Compound	Symmetry	Case	Functional	Heat of formation [eV/atom]
Cr2UO6	P-31m	-	r²SCAN+U	-2.83
ScZr3C2ON	Pm	-	r2SCAN meta-GGA	-1.79
wurtzite-derived magnesium germanium nitride	-	-	r²SCAN+rVV10	-0.79
Y5CuTe4	I4/m	-	HSE06 hybrid DFT	-1.26
Sr5BeNb36O96	Pm	-	r2SCAN meta-GGA	-2.95
Rb2Sn3O7	P-1	-	r2SCAN meta-GGA	-1.83
Bi31RuO32Se16	P4mm	-	r2SCAN meta-GGA	-1.01
YMoO3	Pnma	-	r²SCAN+U	-2.96
LaFeTeO6	P312	-	HSE06 hybrid DFT	-2.04
LiBiO2	P4/nmm	-	vdW-DF3-opt2	-1.59
C15 ZrIr2	-	-	r2SCAN meta-GGA	-0.74
Nb2H	C222	-	r²SCAN+rVV10	-0.20
GeSiSe3	P2_1/c	-	rev-vdW-DF2	-0.31
Mg2Pt3B	P4_332	no spin	r2SCAN meta-GGA	-0.66
BaPd2Al3	P6/mmm	-	r²SCAN+rVV10	-0.61
In31MoTe16Se32	Cm	-	r²SCAN+rVV10	-0.55
dysprosium(III) sulfide	Pnma	-	HSE06+D3	-2.46
Ti2Sn3O10	P-421m	-	r²SCAN+rVV10	-2.50
Ca2Au17	R-3m	-	r²SCAN+rVV10	-0.24
Ba2BiInO6	Fm-3m	-	r2SCAN meta-GGA	-2.14
NdIr2Ge2	P4/nmm	-	r2SCAN meta-GGA	-0.85
TlAuCl4	C2/c	-	r²SCAN+rVV10	-0.79
Mg2Ru3O8	C2/m	-	r²SCAN+U	-1.59
CaNi2O4	Cmcm	-	r2SCAN meta-GGA	-1.68
Cu2MgSnTe4	I-42m	-	r²SCAN+rVV10	-0.36
K2MnF8	Pnma	-	r²SCAN+rVV10	-2.28
Y2B4C	Pbam	-	r2SCAN meta-GGA	-0.56
BiTa3O9	P2_1/m	-	r²SCAN+rVV10	-2.82
Ba8Sr23CaO32	P4/mmm	-	PBE0	-2.70
LaMgAl4	P6/mmm	-	r2SCAN meta-GGA	-0.33
Mn16O3SeF24	I222	-	r²SCAN+U	-2.70
NiZr2Te4	Cm	-	r²SCAN+rVV10	-0.88